Relaxed structures from a DFT study of interstitial Cu at the threading edge (a-type) dislocation in GaN (P63mc)

They can include metastable forms and reference structures, such as a clean host or a free molecule. Learned potentials proposed many of the starting structures, and made any amorphous part.

The defect in the dipole's cell (CuGa340N340, net moment 1 μB), relaxed in r2SCAN:
681
Lattice="27.1075 0 -0.0001 1.6682 27.6389 -0.0003 0 0 10.3674" pbc="T T T"
Ga 19.434 0.183 0.007
Ga 22.79 0.181 0
Ga 16.034 0.354 0.009
Ga 26.204 0.356 0
Ga 2.509 0.545 0.001
Ga 12.643 0.548 0.005
Ga 5.905 0.704 0.002
Ga 9.262 0.709 0.003
Ga 21.122 2.893 0
Ga 17.809 2.952 0.001
Ga 14.45 3.112 0.002
Ga 4.13 3.291 0
Ga 11.045 3.32 0
Ga 7.591 3.473 0.002
Ga 18.036 8.445 0
Ga 21.158 8.382 -0.001
Ga 14.952 8.585 0
Ga 19.641 11.192 0.001
Ga 22.709 11.158 -0.001
Ga 16.609 11.335 0
Ga 21.184 13.929 -0.001
Ga 18.174 14.08 0.001
Ga 15.194 14.296 -0.001
Ga 12.216 14.514 -0.001
Ga 16.766 17.055 0.003
Ga 13.77 17.249 0.003
Ga 10.725 17.377 0.001
Ga 18.433 19.791 0.009
Ga 15.408 19.98 0.008
Ga 12.324 20.113 0.004
Ga 9.203 20.173 0.001
Ga 14.067 22.808 0.004
Ga 7.61 22.914 -0.001
Ga 10.839 22.901 0.002
Ga 22.781 25.023 0.014
Ga 19.266 25.245 0.014
Ga 26.272 25.253 -0.001
Ga 15.887 25.425 0.008
Ga 5.929 25.594 -0.001
Ga 9.241 25.643 0.002
Ga 12.548 25.582 0.004
Ga 21.308 19.305 0.134
Ga 20.422 22.538 0.134
N 21.158 8.387 1.949
N 24.292 8.409 1.947
N 18.034 8.454 1.949
N 27.405 8.525 1.945
N 14.946 8.601 1.948
N 3.336 8.742 1.938
N 11.933 8.816 1.936
N 6.163 9.151 1.891
N 9.118 9.201 1.885
N 19.647 11.207 1.942
N 22.707 11.17 1.939
N 25.76 11.256 1.938
N 16.618 11.355 1.943
N 1.658 11.462 1.936
N 13.626 11.56 1.939
N 4.59 11.778 1.923
N 10.693 11.836 1.922
N 7.635 11.928 1.917
N 21.188 13.951 1.931
N 24.217 13.977 1.928
N 18.188 14.105 1.939
N 27.207 14.182 1.93
N 15.207 14.319 1.941
N 3.062 14.463 1.931
N 12.23 14.537 1.936
N 6.101 14.63 1.93
N 9.183 14.652 1.932
N 22.706 16.677 1.908
N 19.738 16.83 1.925
N 25.674 16.876 1.918
N 16.776 17.075 1.943
N 1.525 17.175 1.932
N 4.562 17.349 1.936
N 13.779 17.269 1.943
N 7.644 17.419 1.939
N 10.73 17.391 1.941
N 24.126 19.507 1.864
N 18.409 19.813 1.937
N 27.024 19.883 1.927
N 15.396 19.999 1.948
N 2.966 20.06 1.936
N 12.319 20.122 1.948
N 6.073 20.156 1.943
N 9.201 20.177 1.946
N 25.037 22.504 1.904
N 17.274 22.644 1.95
N 28.262 22.699 1.937
N 4.382 22.836 1.948
N 19.435 0.151 1.975
N 22.787 0.151 1.97
N 16.037 0.321 1.972
N 26.204 0.321 1.964
N 2.508 0.512 1.964
N 12.643 0.519 1.969
N 5.903 0.683 1.97
N 9.26 0.69 1.972
N 17.81 2.928 1.966
N 21.121 2.873 1.964
N 24.439 2.914 1.963
N 0.711 3.06 1.963
N 14.449 3.085 1.967
N 4.129 3.257 1.968
N 11.044 3.288 1.97
N 7.59 3.463 1.983
N 19.513 5.632 1.959
N 22.762 5.617 1.958
N 16.251 5.724 1.961
N 26.035 5.684 1.959
N 2.256 5.84 1.962
N 12.937 5.894 1.964
N 5.675 6.112 1.974
N 9.523 6.17 1.973
N 21.311 19.569 1.971
N 20.518 22.434 2.013
N 14.053 22.804 1.957
N 7.611 22.906 1.953
N 10.833 22.895 1.956
N 22.779 24.981 1.987
N 19.275 25.2 1.976
N 26.279 25.224 1.965
N 2.578 25.424 1.957
N 15.883 25.402 1.969
N 5.928 25.574 1.96
N 9.239 25.627 1.963
N 12.544 25.565 1.965
Ga 19.456 2.01 2.596
Ga 22.782 2.01 2.593
Ga 16.094 2.161 2.598
Ga 26.159 2.158 2.593
Ga 2.459 2.347 2.596
Ga 12.705 2.359 2.598
Ga 5.889 2.538 2.6
Ga 9.29 2.547 2.6
Ga 21.133 4.719 2.593
Ga 17.861 4.774 2.593
Ga 24.411 4.758 2.592
Ga 0.627 4.893 2.593
Ga 14.551 4.921 2.594
Ga 4.02 5.088 2.599
Ga 11.167 5.125 2.598
Ga 7.58 5.324 2.636
Ga 19.575 7.474 2.594
Ga 22.732 7.458 2.593
Ga 25.888 7.522 2.593
Ga 16.438 7.564 2.595
Ga 1.903 7.662 2.594
Ga 13.345 7.715 2.595
Ga 4.934 7.873 2.595
Ga 10.345 7.924 2.593
Ga 21.167 10.221 2.593
Ga 24.258 10.243 2.592
Ga 18.089 10.292 2.594
Ga 15.054 10.444 2.593
Ga 27.326 10.361 2.591
Ga 3.23 10.579 2.588
Ga 12.062 10.653 2.588
Ga 6.148 10.944 2.588
Ga 9.145 10.983 2.586
Ga 19.649 13.033 2.592
Ga 22.709 12.992 2.589
Ga 25.766 13.081 2.588
Ga 16.636 13.194 2.592
Ga 1.662 13.297 2.586
Ga 13.651 13.402 2.59
Ga 4.624 13.589 2.588
Ga 10.679 13.643 2.591
Ga 7.647 13.724 2.589
Ga 21.183 15.76 2.589
Ga 24.238 15.785 2.584
Ga 18.189 15.935 2.594
Ga 27.235 16.008 2.582
Ga 15.218 16.16 2.593
Ga 3.091 16.289 2.586
Ga 6.119 16.446 2.59
Ga 12.223 16.361 2.593
Ga 9.181 16.468 2.591
Ga 22.707 18.454 2.591
Ga 19.772 18.647 2.605
Ga 25.677 18.68 2.575
Ga 16.842 18.916 2.597
Ga 1.497 19.007 2.583
Ga 13.822 19.102 2.596
Ga 4.545 19.176 2.588
Ga 7.642 19.245 2.59
Ga 10.747 19.218 2.593
Ga 23.903 21.201 2.614
Ga 18.791 21.613 2.601
Ga 26.754 21.699 2.58
Ga 15.613 21.823 2.594
Ga 2.811 21.883 2.582
Ga 6.016 21.986 2.587
Ga 9.219 22.008 2.59
Ga 12.417 21.952 2.592
Ga 20.942 24.225 2.626
Ga 24.613 24.291 2.593
Ga 17.515 24.461 2.6
Ga 28.044 24.515 2.584
Ga 14.172 24.634 2.595
Ga 4.291 24.665 2.587
Ga 7.596 24.741 2.59
Ga 10.877 24.73 2.592
Ga 22.775 26.879 2.596
Ga 19.36 27.035 2.602
Ga 26.204 27.059 2.591
Ga 15.962 27.235 2.598
Ga 2.514 27.253 2.591
Ga 5.906 27.414 2.592
Ga 12.586 27.408 2.596
Ga 9.25 27.472 2.594
Ga 7.655 8.442 2.717
Cu 21.512 21.19 3.246
N 23.608 21.274 4.448
N 19.578 7.472 4.541
N 22.731 7.459 4.54
N 25.882 7.522 4.538
N 16.448 7.557 4.539
N 1.888 7.655 4.533
N 13.368 7.701 4.533
N 4.905 7.85 4.524
N 10.384 7.895 4.52
N 7.662 8.15 4.511
N 21.166 10.211 4.535
N 24.262 10.234 4.533
N 18.084 10.276 4.536
N 27.334 10.347 4.531
N 15.049 10.422 4.535
N 3.242 10.56 4.527
N 12.056 10.632 4.528
N 6.166 10.9 4.506
N 9.134 10.943 4.502
N 19.639 13.014 4.529
N 22.713 12.979 4.526
N 25.779 13.067 4.525
N 16.621 13.17 4.533
N 1.681 13.278 4.526
N 13.635 13.378 4.532
N 4.643 13.565 4.52
N 10.665 13.62 4.522
N 7.65 13.703 4.517
N 21.174 15.737 4.517
N 24.244 15.773 4.513
N 18.175 15.908 4.53
N 27.244 15.995 4.52
N 15.204 16.135 4.535
N 3.104 16.27 4.525
N 12.21 16.341 4.532
N 6.125 16.431 4.526
N 9.176 16.453 4.529
N 22.685 18.435 4.493
N 19.75 18.607 4.518
N 25.645 18.687 4.503
N 16.833 18.89 4.538
N 1.487 18.993 4.525
N 13.816 19.086 4.54
N 4.542 19.166 4.532
N 7.64 19.237 4.535
N 10.742 19.208 4.538
N 18.773 21.603 4.549
N 26.676 21.699 4.539
N 2.79 21.886 4.54
N 6.008 21.99 4.543
N 9.216 22.011 4.546
N 12.416 21.953 4.549
N 28.033 24.533 4.549
N 4.286 24.684 4.55
N 19.455 2.032 4.561
N 22.786 2.033 4.558
N 16.096 2.185 4.559
N 26.16 2.189 4.554
N 2.459 2.38 4.558
N 12.705 2.387 4.562
N 5.891 2.561 4.569
N 9.288 2.568 4.57
N 21.134 4.732 4.551
N 17.863 4.788 4.552
N 24.411 4.775 4.55
N 0.623 4.916 4.551
N 14.559 4.939 4.553
N 4.016 5.117 4.56
N 11.173 5.148 4.561
N 7.585 5.334 4.594
N 15.613 21.822 4.554
N 20.963 24.245 4.58
N 24.597 24.313 4.56
N 17.522 24.482 4.567
N 10.876 24.745 4.555
N 14.174 24.652 4.559
N 7.594 24.756 4.552
N 22.775 26.904 4.57
N 19.364 27.056 4.568
N 26.204 27.09 4.557
N 2.513 27.285 4.554
N 15.962 27.265 4.562
N 5.907 27.439 4.558
N 12.585 27.431 4.562
N 9.25 27.492 4.56
Ga 19.43 0.178 5.188
Ga 22.788 0.181 5.185
Ga 16.038 0.346 5.191
Ga 26.204 0.356 5.185
Ga 2.509 0.546 5.185
Ga 12.643 0.548 5.189
Ga 5.904 0.705 5.186
Ga 9.262 0.709 5.187
Ga 21.121 2.892 5.184
Ga 24.442 2.94 5.183
Ga 17.808 2.951 5.185
Ga 0.71 3.091 5.183
Ga 14.45 3.111 5.185
Ga 4.13 3.292 5.184
Ga 11.045 3.32 5.184
Ga 7.591 3.473 5.186
Ga 19.514 5.64 5.182
Ga 22.762 5.628 5.181
Ga 16.255 5.733 5.18
Ga 26.032 5.698 5.179
Ga 2.25 5.855 5.175
Ga 12.945 5.903 5.174
Ga 5.678 6.136 5.172
Ga 9.519 6.202 5.169
Ga 18.036 8.445 5.184
Ga 21.158 8.382 5.183
Ga 24.291 8.405 5.182
Ga 27.402 8.516 5.182
Ga 14.952 8.585 5.183
Ga 3.331 8.723 5.182
Ga 11.944 8.793 5.18
Ga 6.2 9.095 5.162
Ga 9.095 9.146 5.158
Ga 19.641 11.193 5.185
Ga 22.709 11.159 5.183
Ga 25.768 11.243 5.181
Ga 16.61 11.335 5.184
Ga 1.67 11.443 5.179
Ga 13.619 11.537 5.181
Ga 4.613 11.75 5.175
Ga 10.677 11.808 5.176
Ga 7.639 11.904 5.174
Ga 21.183 13.934 5.183
Ga 24.224 13.966 5.18
Ga 18.175 14.083 5.184
Ga 27.222 14.166 5.177
Ga 15.193 14.294 5.183
Ga 3.083 14.441 5.178
Ga 12.215 14.514 5.182
Ga 6.111 14.614 5.179
Ga 9.178 14.636 5.18
Ga 22.696 16.668 5.183
Ga 19.73 16.806 5.194
Ga 25.674 16.872 5.171
Ga 16.766 17.051 5.186
Ga 1.535 17.155 5.176
Ga 13.769 17.249 5.187
Ga 4.569 17.335 5.18
Ga 7.645 17.408 5.182
Ga 10.724 17.377 5.185
Ga 21.281 19.531 5.222
Ga 24.064 19.547 5.155
Ga 18.411 19.787 5.199
Ga 27 19.865 5.17
Ga 2.955 20.05 5.179
Ga 15.398 19.983 5.192
Ga 12.319 20.114 5.189
Ga 6.069 20.152 5.182
Ga 9.2 20.173 5.185
Ga 20.536 22.378 5.23
Ga 24.916 22.481 5.16
Ga 17.282 22.65 5.212
Ga 28.225 22.701 5.175
Ga 4.371 22.845 5.18
Ga 14.056 22.81 5.19
Ga 7.608 22.914 5.183
Ga 10.834 22.902 5.186
Ga 22.76 25.023 5.198
Ga 19.286 25.209 5.212
Ga 26.271 25.253 5.183
Ga 15.888 25.426 5.192
Ga 2.573 25.451 5.182
Ga 5.928 25.595 5.183
Ga 9.24 25.644 5.186
Ga 12.546 25.584 5.188
N 26.2 0.317 7.148
N 2.506 0.51 7.148
N 21.122 2.874 7.148
N 24.439 2.913 7.147
N 0.71 3.058 7.147
N 14.448 3.087 7.15
N 19.513 5.632 7.143
N 22.763 5.617 7.141
N 16.25 5.724 7.145
N 26.035 5.684 7.142
N 2.256 5.84 7.146
N 12.936 5.895 7.148
N 21.158 8.387 7.132
N 24.292 8.409 7.131
N 18.034 8.454 7.133
N 27.405 8.525 7.129
N 14.946 8.601 7.131
N 3.336 8.742 7.121
N 11.932 8.816 7.119
N 6.163 9.151 7.075
N 9.118 9.201 7.069
N 19.646 11.206 7.125
N 22.707 11.17 7.123
N 25.761 11.255 7.121
N 16.617 11.355 7.127
N 1.658 11.463 7.12
N 13.626 11.56 7.123
N 4.589 11.778 7.106
N 10.693 11.836 7.106
N 7.635 11.928 7.101
N 21.188 13.949 7.115
N 24.218 13.976 7.111
N 18.186 14.104 7.123
N 27.206 14.187 7.115
N 15.207 14.32 7.126
N 3.062 14.464 7.115
N 12.23 14.537 7.12
N 6.1 14.631 7.114
N 9.182 14.653 7.116
N 22.71 16.667 7.099
N 19.734 16.828 7.123
N 25.669 16.888 7.103
N 16.774 17.078 7.127
N 1.523 17.177 7.116
N 4.56 17.35 7.12
N 13.777 17.269 7.127
N 7.643 17.419 7.122
N 10.729 17.391 7.125
N 24.104 19.548 7.073
N 21.317 19.562 7.087
N 18.412 19.823 7.133
N 27.014 19.88 7.107
N 15.397 19.996 7.132
N 2.96 20.059 7.12
N 12.319 20.121 7.132
N 6.07 20.156 7.127
N 9.201 20.177 7.13
N 20.503 22.47 7.097
N 24.931 22.466 7.119
N 28.229 22.689 7.127
N 4.372 22.833 7.133
N 14.058 22.801 7.145
N 7.608 22.905 7.137
N 10.834 22.894 7.141
N 26.268 25.212 7.147
N 2.572 25.419 7.142
N 5.926 25.572 7.144
N 9.239 25.626 7.147
N 12.545 25.564 7.15
N 22.784 0.15 7.155
N 19.434 0.157 7.158
N 16.034 0.327 7.155
N 12.643 0.519 7.154
N 5.903 0.682 7.154
N 9.26 0.689 7.156
N 17.81 2.93 7.15
N 4.128 3.256 7.152
N 11.044 3.288 7.154
N 7.59 3.463 7.166
N 5.675 6.111 7.158
N 9.523 6.17 7.157
N 17.294 22.632 7.163
N 22.77 24.986 7.174
N 19.271 25.216 7.173
N 15.885 25.401 7.153
Ga 22.661 18.47 7.724
Ga 19.82 18.682 7.742
Ga 18.916 21.626 7.738
Ga 19.457 2.013 7.778
Ga 22.782 2.008 7.776
Ga 16.093 2.164 7.78
Ga 26.158 2.155 7.777
Ga 2.458 2.346 7.78
Ga 12.705 2.359 7.782
Ga 5.889 2.537 7.783
Ga 9.29 2.547 7.784
Ga 21.133 4.72 7.776
Ga 17.861 4.776 7.777
Ga 24.411 4.757 7.775
Ga 0.627 4.891 7.776
Ga 14.551 4.923 7.777
Ga 4.019 5.088 7.782
Ga 11.167 5.125 7.781
Ga 7.58 5.324 7.82
Ga 19.575 7.474 7.778
Ga 22.732 7.459 7.777
Ga 25.888 7.522 7.776
Ga 16.438 7.564 7.778
Ga 1.903 7.661 7.778
Ga 13.345 7.716 7.778
Ga 4.934 7.873 7.779
Ga 10.345 7.924 7.776
Ga 21.167 10.221 7.776
Ga 24.259 10.243 7.775
Ga 18.089 10.291 7.778
Ga 15.053 10.443 7.777
Ga 27.326 10.361 7.775
Ga 3.23 10.579 7.772
Ga 12.061 10.654 7.772
Ga 6.148 10.944 7.772
Ga 9.145 10.983 7.77
Ga 19.648 13.033 7.774
Ga 22.71 12.993 7.771
Ga 25.767 13.081 7.77
Ga 16.635 13.194 7.775
Ga 1.661 13.3 7.769
Ga 13.65 13.403 7.773
Ga 4.624 13.59 7.772
Ga 10.678 13.643 7.774
Ga 7.647 13.725 7.773
Ga 21.181 15.76 7.767
Ga 24.241 15.786 7.763
Ga 18.187 15.938 7.771
Ga 27.23 16.015 7.765
Ga 15.218 16.163 7.775
Ga 3.089 16.29 7.77
Ga 6.118 16.447 7.773
Ga 12.222 16.361 7.776
Ga 9.18 16.468 7.775
Ga 25.652 18.698 7.756
Ga 16.855 18.923 7.777
Ga 1.487 19.009 7.766
Ga 13.825 19.103 7.778
Ga 4.541 19.177 7.771
Ga 7.641 19.245 7.774
Ga 10.747 19.218 7.776
Ga 26.693 21.687 7.754
Ga 15.631 21.82 7.772
Ga 2.793 21.881 7.764
Ga 6.01 21.985 7.77
Ga 9.218 22.008 7.774
Ga 12.421 21.951 7.775
Ga 20.934 24.172 7.762
Ga 24.591 24.283 7.771
Ga 17.525 24.457 7.772
Ga 28.034 24.508 7.768
Ga 14.175 24.633 7.776
Ga 4.287 24.663 7.771
Ga 7.594 24.74 7.774
Ga 10.877 24.73 7.776
Ga 22.768 26.876 7.777
Ga 19.359 27.042 7.778
Ga 26.199 27.052 7.774
Ga 2.511 27.249 7.775
Ga 15.964 27.234 7.78
Ga 5.905 27.412 7.776
Ga 12.587 27.407 7.779
Ga 9.25 27.471 7.778
Ga 7.655 8.442 7.901
Ga 23.685 21.209 7.863
N 19.456 2.033 9.744
N 22.786 2.032 9.742
N 16.095 2.188 9.743
N 26.16 2.189 9.738
N 2.459 2.38 9.742
N 12.706 2.387 9.746
N 21.135 4.732 9.735
N 17.864 4.789 9.736
N 24.411 4.775 9.734
N 0.623 4.916 9.734
N 14.559 4.94 9.737
N 4.016 5.116 9.744
N 11.173 5.148 9.745
N 19.578 7.472 9.725
N 22.731 7.459 9.724
N 25.882 7.522 9.721
N 16.448 7.558 9.723
N 1.888 7.654 9.716
N 13.368 7.702 9.717
N 4.905 7.85 9.707
N 10.385 7.895 9.704
N 7.662 8.149 9.695
N 21.166 10.211 9.718
N 24.263 10.233 9.717
N 18.084 10.277 9.719
N 27.335 10.346 9.714
N 15.048 10.423 9.718
N 3.242 10.56 9.711
N 12.056 10.633 9.711
N 6.167 10.9 9.689
N 9.134 10.943 9.686
N 19.639 13.014 9.713
N 22.714 12.978 9.71
N 25.783 13.063 9.708
N 16.621 13.17 9.716
N 1.682 13.278 9.709
N 13.636 13.379 9.716
N 4.644 13.565 9.704
N 10.665 13.62 9.705
N 7.65 13.703 9.7
N 21.179 15.733 9.7
N 24.259 15.765 9.695
N 18.169 15.908 9.71
N 27.247 15.996 9.703
N 15.206 16.139 9.719
N 3.106 16.27 9.709
N 12.212 16.342 9.716
N 6.126 16.431 9.71
N 9.177 16.454 9.712
N 22.707 18.421 9.66
N 19.775 18.619 9.694
N 25.649 18.689 9.683
N 16.854 18.899 9.722
N 1.489 18.993 9.709
N 13.825 19.087 9.724
N 4.543 19.166 9.715
N 7.642 19.238 9.719
N 10.746 19.209 9.722
N 23.523 21.298 9.721
N 18.891 21.613 9.739
N 26.673 21.694 9.712
N 15.638 21.817 9.736
N 2.789 21.885 9.722
N 6.009 21.99 9.726
N 9.22 22.011 9.73
N 12.426 21.952 9.733
N 24.599 24.314 9.741
N 17.527 24.481 9.747
N 28.031 24.533 9.733
N 14.178 24.649 9.742
N 4.286 24.684 9.734
N 10.878 24.744 9.738
N 7.595 24.756 9.735
N 19.366 27.071 9.749
N 26.204 27.09 9.739
N 2.512 27.284 9.738
N 15.964 27.263 9.746
N 5.907 27.439 9.741
N 12.586 27.43 9.745
N 9.251 27.491 9.744
N 5.891 2.56 9.752
N 9.289 2.568 9.754
N 7.585 5.333 9.777
N 20.964 24.228 9.762
N 22.773 26.9 9.754
Ga 6.2 9.095 10.346
Ga 9.095 9.146 10.341
Ga 24.075 19.562 10.317
Ga 24.919 22.473 10.319
Ga 28.223 22.698 10.349
Ga 24.442 2.939 10.366
Ga 0.71 3.091 10.366
Ga 19.515 5.641 10.366
Ga 22.762 5.628 10.365
Ga 16.255 5.733 10.364
Ga 26.032 5.697 10.363
Ga 2.25 5.855 10.359
Ga 12.944 5.904 10.358
Ga 5.678 6.136 10.355
Ga 9.519 6.202 10.353
Ga 24.291 8.404 10.366
Ga 27.402 8.515 10.366
Ga 3.331 8.723 10.365
Ga 11.944 8.793 10.364
Ga 25.77 11.24 10.365
Ga 1.67 11.443 10.362
Ga 13.619 11.538 10.365
Ga 4.613 11.75 10.359
Ga 10.677 11.808 10.36
Ga 7.639 11.904 10.357
Ga 24.229 13.958 10.364
Ga 27.224 14.166 10.36
Ga 3.084 14.441 10.361
Ga 6.112 14.614 10.362
Ga 9.179 14.636 10.364
Ga 22.715 16.641 10.356
Ga 19.722 16.784 10.362
Ga 25.68 16.874 10.353
Ga 1.538 17.155 10.359
Ga 4.57 17.335 10.364
Ga 7.646 17.409 10.366
Ga 27.003 19.866 10.352
Ga 2.957 20.05 10.362
Ga 6.071 20.153 10.366
Ga 17.298 22.648 10.366
Ga 4.372 22.845 10.362
Ga 2.574 25.451 10.365
